Calculated properties

cubic VCrRuSi (space group F-43m) by r2SCAN → magnetisation 0.23 T, spin polarisation at Fermi level -99 %
RhPd3Si2 (space group Pmc21) by r2SCAN → volume 13.9 Å³ per atom
Sc3ZrC2Se2 (space group P3m1) by r2SCAN → states at the Fermi level per eV per atom of its element (Sc 3d) 0.49, states at the Fermi level per eV per atom of its element (Zr 4d) 0.65, states at the Fermi level per eV per atom of its element (C 2p) 0.062, states at the Fermi level per eV per atom of its element (Se 4p) 0.054
C26H26F6N8O6Si (space group P-1) by r²SCAN+rVV10 shifted to the HSE06 gap → calculated onset above band gap 0.12 eV, onset of direct absorption at 10 per μm 3.19 eV, direct absorption at 589 nm 0.00 per μm, efficiency of an ideal solar cell 0.5 μm thick by direct absorption 4.0 %
NaTl4In3Br8 (space group R-3m) by r²SCAN+rVV10 → distance to the next valence band 0.00 eV
Y2SbP (space group R-3m) by r²SCAN+rVV10 → volume 25.9 Å³ per atom
orthorhombic Y2PdSi3 (space group Fmmm) by r2SCAN (remark: metallic, and in good metals electrons carry most of the heat) → bulk over shear modulus 1.57, longitudinal sound speed 6.21 km/s, transverse sound speed 3.64 km/s, mean sound speed 4.04 km/s, Debye temperature 447 K, minimum lattice thermal conductivity 1.0 W/(m K)
rhombohedral Y3Ag2Al7 (space group R-3m) by r2SCAN → interband ε2 (3 eV) 17, interband ε2 (5 eV) 6.6
tetragonal Ta2Ru5SiB2 (space group P4/mbm) by r2SCAN → states at Fermi level with spin-orbit coupling 0.28 per eV per atom, cohesive energy with spin-orbit coupling 6.94 eV/atom
ScH2Cl3 (space group P63/mmc) by r²SCAN+rVV10 → electron density of states mass 1.7 m_e, effective density of conduction states at 300 K 5.5e+19 per cm³, distance to the next conduction band 1.11 eV, hole mass 2.4 m_e, hole density of states mass 2.3 m_e, effective density of valence states at 300 K 8.7e+19 per cm³
tetragonal HfTa2Ru3 (space group P4/mmm) by r2SCAN → interband ε2 (0.5 eV) 75, interband ε2 (0.75 eV) 36, interband ε2 (1 eV) 23, interband ε2 (1.25 eV) 18, interband ε2 (1.5 eV) 14, interband ε2 (2 eV) 15
monoclinic Tl4PuS4 (space group C2/m) by r²SCAN+rVV10 → mean Bader basin volume (Tl) 30.0 Å³, mean Bader basin volume (Pu) 19.0 Å³, mean Bader basin volume (S) 27.3 Å³
CuMn3Cr8Se16 (space group R3m) by r2SCAN → formation energy -0.85 eV per atom
monoclinic YScBrCl2 (space group C2/m) by r²SCAN+rVV10 shifted to the HSE06 gap → refractive index at 589 nm (along b) 2.63, refractive index at 589 nm (at 19° from a) 1.94, refractive index at 589 nm (at 14° from c) 2.31
orthorhombic Mg(OH)F (space group Pnma) by r2SCAN → hole mass (along b) 0.86 m_e, hole mass (along c) 4.7 m_e
Ba2MgAu3As4 (space group P-4m2) by r2SCAN → mean interband ε2 from 800 to 2500 nm 9.5